## tetragonal lanthanum cadmium silicide (LaCd2Si2) in I4/mmm, tetragonal
r²SCAN results
total magnetic moment per atom: 0.0 μ_B/atom